Q: What does MACE-MPA-0 (machine-learned potential) give for a Ta_Zr center in hafnium zirconate in Pban, #50 (site fraction 1/4)?
A: The ΔE_sub is 1.64 eV.

Q: What does r²SCAN give for a Si_P center in AsIn4P3 in P-43m, #215 (site fraction 1/12) (remark: doubtful)?
A: The ΔE_sub is 1.84 eV.

Q: What does WC give for a N_O center in alpha-quartz silicon(IV) oxide in P3_121, #152 (site fraction 1/18) (remark: doubtful: it includes the strain energy of another functional's geometry)?
A: The ΔE_sub is 4.79 eV.

Q: What does PBE give for a P_S center in STeZn2 in R3m, #160 (site fraction 1/7)?
A: The ΔE_sub is 1.35 eV.

Task: estimate the PBE result for a Pb_Ag center (next to 4 Br and 2 Cl) in Ag4Br3Cl in Pm-3m, #221 (site fraction 1/16) (remark: doubtful).
Answer: ΔE_sub -0.07 eV

Task: estimate the PBEsol result for an In_Si center (next to 2 Si, 3 Ti and 4 Zr) in Si2TiZr in Pmc2_1, #26 (site fraction 1/16).
Answer: ΔE_sub 2.24 eV

Task: estimate the r²SCAN result for a Pb_Ti center (site 2 of 2) in HfSi8TaTi2 in Pm, #6 (site fraction 1/4).
Answer: ΔE_sub 6.01 eV

Q: What does PBE+D3(BJ) give for an As_Se center in HfSeTe in P3m1, #156 (site fraction 1/9)?
A: The ΔE_sub is 1.44 eV.

Q: What does PBEsol give for a Sb_Ge center in melilite-type Ba2Ge2O7Zn (site fraction 1/4)?
A: The ΔE_sub is 2.54 eV.

Task: estimate the PET-OMat-S (machine-learned potential) result for a Sb_Mo center in MoSeTe3Ti in P3m1, #156 (site fraction 1/4) (remark: doubtful: it includes the strain energy of another functional's geometry).
Answer: ΔE_sub 2.72 eV

Task: estimate the MACE-MPA-0 (machine-learned potential) result for a Pb_Sn center (6-fold site) in Sn7Zr10 in P-31m, #162 (site fraction 1/14).
Answer: ΔE_sub 0.98 eV

Q: What does LDA give for a Sb_Ge center (site 6 of 7) in Ge7Sn in P3m1, #156 (site fraction 1/28) (remark: doubtful)?
A: The ΔE_sub is 0.48 eV.

Q: What does r²SCAN give for an Al_Zn center in Cu2GeTe4Zn in I-4, #82 (site fraction 1/5) (remark: doubtful)?
A: The ΔE_sub is 0.12 eV.

Q: What does MACE-MPA-0 (machine-learned potential) give for a Zr_Ti center in B2NbTi in Amm2, #38 (site fraction 1/7)?
A: The ΔE_sub is 0.76 eV.

Q: What does PET-OMat-S+D3(BJ) (machine-learned potential) give for a Co_Al center in caesium aluminium hydride in Pnma, #62 (site fraction 1/4)?
A: The ΔE_sub is 0.46 eV.

Q: What does MACE-MPA-0 (machine-learned potential) give for an O_N center in Al2NP in P3m1, #156 (site fraction 1/9)?
A: The ΔE_sub is -2.06 eV.

Task: estimate the revPBE result for a Br_S center (next to 4 Hf and 1 Zr) in Ge2HfS2Zr in P4mm, #99 (site fraction 1/8) (remark: doubtful: it includes the strain energy of another functional's geometry).
Answer: ΔE_sub 1.86 eV

Q: What does rVV10 give for a Se_N center (site 4 of 8) in GeN4Si2 in Pm, #6 (site fraction 1/16) (remark: doubtful: it includes the strain energy of another functional's geometry)?
A: The ΔE_sub is 5.48 eV.

Q: What does optB88-vdW give for a Nb_Ta center in O4TaW in P-6m2, #187 (site fraction 1/4) (remark: doubtful: it includes the strain energy of another functional's geometry)?
A: The ΔE_sub is 0.10 eV.

Q: What does PET-MAD-S 1.6 (machine-learned potential) give for a B_C center in niobium hemicarbide in P-3m1, #164 ((0001)-oriented, in-plane biaxial strain of -1%, 1 of 9 sites doped)?
A: The ΔE_sub is 0.45 eV.

Q: What does PBEsol give for a Fe_Ti center in CNTiV in R3m, #160 (site fraction 1/7)?
A: The ΔE_sub is 3.85 eV.

Task: estimate the r²SCAN result for Cl substituting for Se in antifluorite Li2Se in Fm-3m (1 in 16).
Answer: ΔE_sub 1.59 eV

Q: What does r²SCAN give for a P_C center (site 4 of 5) in carborundum in P3m1, #156 (site fraction 1/20) (remark: doubtful)?
A: The ΔE_sub is 3.07 eV.

Q: What does AM05 give for a Ge_Ga center (site 1 of 3) in AlGa3O6 in R3, #146 (site fraction 1/12) (remark: doubtful: it includes the strain energy of another functional's geometry)?
A: The ΔE_sub is 2.63 eV.

Q: What does PET-OMAD-S (machine-learned potential) give for an Al_Sn center (next to 4 Ge) in GeSiSn in P3m1, #156 (site fraction 1/8)?
A: The ΔE_sub is -0.09 eV.

Q: What does SevenNet-0 (machine-learned potential) give for a Cl_O center (3-fold site) in strontium tin oxide in Imma, #74 (site fraction 1/24)?
A: The ΔE_sub is 2.56 eV.

Q: What does PBE give for a W_Nb center in NbO5Ta in Pm, #6 (site fraction 1/4)?
A: The ΔE_sub is 2.31 eV.

Q: What does LDA give for a Cd_Al center (site 2 of 2) in Al2As4In3P in Cm, #8 (site fraction 1/6) (remark: doubtful: it includes the strain energy of another functional's geometry)?
A: The ΔE_sub is 1.23 eV.

Task: estimate the PBEsol result for a Se_Br center in BrCrLiP in P3m1, #156 (site fraction 1/9).
Answer: ΔE_sub 0.46 eV

Q: What does LDA give for an Al_Cd center in Cd2HgS3 in Imm2, #44 ((001)-oriented, in-plane biaxial strain of -0.75%, 1 of 10 sites doped)?
A: The ΔE_sub is -0.80 eV.

Q: What does r2SCAN+rVV10 give for a Sb_Nb center in MoNbSe2Te2 in P-6m2, #187 (site fraction 1/4)?
A: The ΔE_sub is 3.52 eV.

Q: What does LDA give for a Hf_Li center in Ga3Li in Pm-3m, #221 (site fraction 1/8) (remark: doubtful: it includes the strain energy of another functional's geometry)?
A: The ΔE_sub is -0.72 eV.